| formula | symmetry | case | functional | formation enthalpy [eV atom⁻¹] |
|---|---|---|---|---|
| Sb2SeTe2 | R3m | sheet, 1-layer | PBE+D3(BJ) | -0.07 |